Calculated properties

[r2SCAN] an extra O atom in amorphous NbN, in one cell, at the highest saddle of the easiest endless path, with nearby atoms Nb 2.16, Nb 2.19, Nb 2.23, N 2.42, Nb 2.51, Nb 2.62, Nb 2.70 Å away (remark: a learned potential made the glass): imaginary vibrational frequency of O in the fixed host, lowest of three modes = 161 cm-1, vibrational wavenumber of O in the frozen host (intermediate of three modes) = 439 cm-1, ν_max of the three O modes (host fixed) = 516 cm-1